Simulation summary

| formula | theory | remark | HSE06 conduction band offset relative to GaN [eV] |
|---|---|---|---|
| (001) double perovskite Ca<sub>3</sub>WO<sub>6</sub> surface | band alignment (HSE06, as a correction to r²SCAN) | from the mean of two faces 0.9 eV apart; about 1.6 eV more on a face of like energy | 1.43 |